Simulation summary

When Cu4LiRh in F-43m is calculated with HISS, the electronic density of states near the Fermi level (within about 0.2 eV) is 0.247 states/eV per atom, the G_Hill is 51.69 GPa, the VRH Young's modulus is 134.7 GPa, the C11 is 166.1 GPa, the C12 is 87.58 GPa and the C44 is 62.16 GPa. When Sn4GePb3 in Pmm2 is calculated with DFT-PBEsol, the electronic density of states near the Fermi level (within about 0.2 eV) is 0.217 states/eV per atom, the G_Hill is 15.77 GPa, the VRH Young's modulus is 41.56 GPa, the VRH Poisson's ratio is 0.318, the polycrystalline longitudinal sound velocity is 2.941 km s⁻¹ and the transverse elastic wave velocity in the polycrystal is 1.520 km s⁻¹. When ordered ReS1.5Te0.5 in Pm is calculated with optPBE-vdW, the electronic density of states near the Fermi level (within about 0.2 eV) is 0.325 states/eV per atom. We ran AM05 on HfTiGe4 in Amm2 and found that its electronic density of states near the Fermi level (within about 0.2 eV) is 0.320 states/eV per atom. When W2HfN in Cmmm is calculated with MS2, the electronic density of states near the Fermi level (within about 0.2 eV) is 0.697 states/eV per atom and the average v_F is 3.527 10⁵ m/s. When SrCu2Zn in R-3m is calculated with WC, the electronic density of states near the Fermi level (within about 0.2 eV) is 0.453 states/eV per atom and the average v_F is 7.143 10⁵ m/s. We ran DFT-PBEsol on Cu2Ag in Cmcm and found that its electronic density of states near the Fermi level (within about 0.2 eV) is 0.322 states/eV per atom, its direction-averaged Drude plasma frequency is 8.355 eV and its product of resistivity and electron mean free path, averaged over directions is 7.611 10⁻¹⁶ Ω m². We ran DFT (LDA) on PdSrSb in P-6m2 (+3% axial strain along [1-100] at fixed cross-section) and found that its electronic density of states near the Fermi level (within about 0.2 eV) is 0.514 states/eV per atom, its average v_F is 5.708 10⁵ m/s and its uniaxial normal stress (compression negative) is 4.019 GPa. We ran rVV10 on Al3Ga2N3P2 in R3m (at p = 5 GPa) and found that its electronic density of states near the Fermi level (within about 0.2 eV) is 0.086 states/eV per atom. We ran DFT-PBEsol on YLuHgO2 in I4mm (on the lattice of YLuAgO2) and found that its electronic density of states near the Fermi level (within about 0.2 eV) is 0.232 states/eV per atom. When Mo8W in I4/mmm is calculated with AM05, the electronic density of states near the Fermi level (within about 0.2 eV) is 0.604 states/eV per atom. We ran DFT (r2SCAN) on InCuAu4 in C2/m and found that its electronic density of states near the Fermi level (within about 0.2 eV) is 0.287 states/eV per atom, its direction-averaged Drude plasma frequency is 8.248 eV and its product of resistivity and electron mean free path, averaged over directions is 9.051 10⁻¹⁶ Ω m². When AgCu3ScMg in R3m is calculated with WC, the electronic density of states near the Fermi level (within about 0.2 eV) is 0.543 states/eV per atom. We ran DFT-PBEsol on Y6AlSn in P4/mmm and found that its electronic density of states near the Fermi level (within about 0.2 eV) is 1.213 states/eV per atom, its G_Hill is 33.23 GPa, its VRH Young's modulus is 82.89 GPa, its C11 is 88.22 GPa, its C12 is 38.48 GPa and its C13 is 37.38 GPa. We ran DFT (r2SCAN) on TiTa4CN4 in P3m1 and found that its electronic density of states near the Fermi level (within about 0.2 eV) is 0.311 states/eV per atom, its spin polarization around the Fermi energy is 22.38 % and its largest single-site spin moment (m_max) is 0.432 Bohr magnetons. We ran rMS-RPBEl on IrCaAs in P-6m2 and found that its electronic density of states near the Fermi level (within about 0.2 eV) is 0.592 states/eV per atom and its average v_F is 5.355 10⁵ m/s. We ran HSE03 on RhCuAl2 in P4/mmm and found that its electronic density of states near the Fermi level (within about 0.2 eV) is 0.302 states/eV per atom, its average v_F is 8.323 10⁵ m/s, its G_Hill is 62.38 GPa, its VRH Young's modulus is 166.4 GPa, its VRH Poisson's ratio is 0.334 and its polycrystalline longitudinal sound velocity is 6.003 km s⁻¹. We ran vdW-DF-cx on ordered Sn0.375Si0.125Ge0.5 in Pmm2 (at p = 1.5 GPa) and found that its electronic density of states near the Fermi level (within about 0.2 eV) is 0.056 states/eV per atom. When AlZnNi3Ca in P2/m is calculated with DFT-PBEsol, the electronic density of states near the Fermi level (within about 0.2 eV) is 0.564 states/eV per atom, the G_Hill is 59.04 GPa, the VRH Young's modulus is 151.1 GPa, the VRH Poisson's ratio is 0.280, the polycrystalline longitudinal sound velocity is 5.730 km s⁻¹ and the transverse elastic wave velocity in the polycrystal is 3.170 km s⁻¹. We ran DFT-PBEsol on Nb6CN2 in P312 and found that its electronic density of states near the Fermi level (within about 0.2 eV) is 0.337 states/eV per atom, its G_Hill is 142.5 GPa, its VRH Young's modulus is 363.9 GPa, its C11 is 461.1 GPa, its C12 is 167.9 GPa and its C13 is 180.5 GPa. When Co3IrZr2 in R-3m is calculated with r2SCAN+rVV10, the electronic density of states near the Fermi level (within about 0.2 eV) is 1.121 states/eV per atom. When Ga2CuNi in I-4m2 is calculated with SCAN+rVV10, the electronic density of states near the Fermi level (within about 0.2 eV) is 0.309 states/eV per atom and the average v_F is 7.279 10⁵ m/s. We ran TM on Ag4Sr in I4/mmm and found that its electronic density of states near the Fermi level (within about 0.2 eV) is 0.346 states/eV per atom. When Al2Ni3PdTi2 in P-4m2 ([001], [100] shear strain component = +3%) is calculated with HSEsol+SOC, the electronic density of states near the Fermi level (within about 0.2 eV) is 0.503 states/eV per atom, the elastic strain energy is 1.257 meV/atom and the shear stress is 1.997 GPa.